DFT results

DFT-HSE06 predicts that the vacancy–Ga complex (V_{O}–Ga_{Ti}) in rutile titanium dioxide (charge 0, spin 1/2, about C1 symmetry, nucleus: Ti with 6 O at 1.86 to 2.03 Å, 2.83 Å from the atom with the most spin) (remark: not checked against measurements; the defect's images may have set the spin's place) has a CQ(⁴⁷Ti) of 21.7 MHz and a quadrupolar asymmetry parameter ηQ of 0.13.

r2SCAN on HSE06 geometries predicts that the Ti–Mg complex (Ti_{Hf}–Mg_{Hf}) in monoclinic hafnium oxide (P2₁/c, no. 14) (charge -1, spin 1/2, about C1 symmetry, nucleus: Ti with 7 O at 1.78 to 2.40 Å, part of the defect, 4.2 Å from the atom with the most spin) (remark: not checked against measurements; this charge is never the stable one) has a CQ(⁴⁷Ti) of -20.6 MHz.

PBEsol on HSE06 geometries gives the Ti–Hf complex (Ti_{Al}–Hf_{Al}) in aluminum nitride (charge -1, spin 3/2, about C1 symmetry, nucleus: Ti with 4 N at 2.07 to 2.18 Å, part of the defect and with the most spin) (remark: not checked against measurements; the ground state is unsure) a CQ(⁴⁷Ti) of -18.6 MHz.

DD-PBE0 on HSE06 geometries predicts that Ru substituting for Ti (Ru_{Ti}) in tetragonal strontium titanate (charge 0, spin 1, about C1 symmetry, nucleus: Ti with 6 O at 1.87 to 2.04 Å, 3.92 Å from the atom with the most spin) (remark: not checked against measurements; some of the distortion may be the host's own) has a CQ(⁴⁷Ti) of 11.4 MHz.

DD-PBE0 on HSE06 geometries predicts that the O–Ti complex (Oᵢ–Ti_{Si}) in 4H-silicon carbide (4H polytype, charge -1, spin 1/2, on the quasi-cubic site of Si, about Cs symmetry, nucleus: Ti with 1 O at 1.95 Å and 4 C at 2.03 to 2.08 Å, part of the defect and with the most spin) (remark: not checked against measurements; this charge is never the stable one; sensitive to the k-mesh) has a CQ(⁴⁷Ti) of 37.8 MHz.

DD-PBE0 on HSE06 geometries gives the Ti–La complex (Ti_{Hf}–La_{Zr}) in HZO (Pc, no. 7) (polar orthorhombic phase, Hf and Zr in alternate (001) planes, charge 0, spin 1/2, about C1 symmetry, nucleus: Ti with 7 O at 1.82 to 2.59 Å, part of the defect, 2.59 Å from the atom with the most spin) (remark: not checked against measurements; a lower, rearranged state exists) a CQ(⁴⁷Ti) of -23.9 MHz.

DD-PBE0 on HSE06 geometries gives Ti substituting for Hf (Ti_{Hf}) in hafnon (hafnium silicate) (charge -2, spin 1, about Cs symmetry, nucleus: Ti with 8 O at 2.12 to 2.71 Å, part of the defect and with the most spin) (remark: not checked against measurements) a CQ(⁴⁷Ti) of -42.2 MHz.